tetragonal YPdBi2 in P4/nmm, no. 129 by PET-OMAD-S (machine-learned potential) -> lowest zone-centre optic mode frequency (negative when imaginary) 37.23 1/cm
rhombohedral Ba2Pd6SiAs in R-3m, no. 166 by GGA-PBEsol -> lowest zone-centre optic mode frequency (negative when imaginary) 47.22 1/cm
monoclinic InGa4As5 in Cm, no. 8 by PET-OMat-S (machine-learned potential) -> lowest zone-centre optic mode frequency (negative when imaginary) 49.57 1/cm
orthorhombic CdHg4Se3Te2 in Imm2, no. 44 by GGA-PBEsol -> lowest zone-centre optic mode frequency (negative when imaginary) 16.90 1/cm
hexagonal La3AgAl3Ge2 in P-62m, no. 189 by GGA-PBEsol -> lowest zone-centre optic mode frequency (negative when imaginary) 64.25 1/cm
tetragonal ZrWCoSi2 in I-4m2, no. 119 by SevenNet-0 (machine-learned potential) -> lowest zone-centre optic mode frequency (negative when imaginary) 115.8 1/cm
YScZnIn in F-43m by PET-OMat-S (machine-learned potential) -> lowest zone-centre optic mode frequency (negative when imaginary) 117.8 1/cm
monoclinic Sr2Ag2Ga in C2/c, no. 15 by GGA-PBEsol -> lowest zone-centre optic mode frequency (negative when imaginary) 61.24 1/cm
cubic ScCoPtGa in F-43m, no. 216 by GGA-PBEsol -> lowest zone-centre optic mode frequency (negative when imaginary) 145.8 1/cm
RbPdF6 in R-3m by PET-MAD-S 1.6 (machine-learned potential) -> lowest zone-centre optic mode frequency (negative when imaginary) -75.98 1/cm
TaCrGe in P-62m by MACE-MPA-0 (machine-learned potential) -> lowest zone-centre optic mode frequency (negative when imaginary) 80.38 1/cm
rhombohedral ZrPd4Al3 in R-3m, no. 166 by EAM (force field) (remark: doubtful: it relaxed to a cell whose proportions differ from the given one's by over 8%) -> lowest zone-centre optic mode frequency (negative when imaginary) 56.98 1/cm
Pb3CdSeTe3 in Amm2 by GGA-PBEsol -> lowest zone-centre optic mode frequency (negative when imaginary) 27.87 1/cm
Ni2Ge3O8 in C2/m by rigid-ion Morse (force field) -> lowest zone-centre optic mode frequency (negative when imaginary) 157.8 1/cm
monoclinic KSnFI2 in P21/m, no. 11 by rVV10 -> lowest zone-centre optic mode frequency (negative when imaginary) 32.63 1/cm
tetragonal Ti5Co4Al in P4/mmm, no. 123 by MACE-MPA-0 (machine-learned potential) -> lowest zone-centre optic mode frequency (negative when imaginary) 58.68 1/cm
monoclinic CsSnSb in C2/m, no. 12 by GGA-PBEsol -> lowest zone-centre optic mode frequency (negative when imaginary) 34.30 1/cm
Rh5NiIn6 in P2/m by GGA-PBEsol -> lowest zone-centre optic mode frequency (negative when imaginary) 55.69 1/cm
tetragonal Zr3NbPd2 in P4/mmm, no. 123 by PET-OMat-S (machine-learned potential) -> lowest zone-centre optic mode frequency (negative when imaginary) 71.45 1/cm
monoclinic K2Li3Br5 in C2/m, no. 12 by GGA-PBEsol -> lowest zone-centre optic mode frequency (negative when imaginary) 44.63 1/cm
FeCoGaSi in F-43m by r²SCAN -> lowest zone-centre optic mode frequency (negative when imaginary) 251.1 1/cm
BiSbSeTe2 in Cm by MACE-MPA-0+D3(BJ) (machine-learned potential) -> lowest zone-centre optic mode frequency (negative when imaginary) 38.64 1/cm
LaAu2Zn2 in I4/mmm by PET-MAD-S 1.6 (machine-learned potential) -> lowest zone-centre optic mode frequency (negative when imaginary) 54.56 1/cm
tetragonal Cs2PtHgBr6 in I4/mmm, no. 139 by GGA-PBEsol -> lowest zone-centre optic mode frequency (negative when imaginary) 21.39 1/cm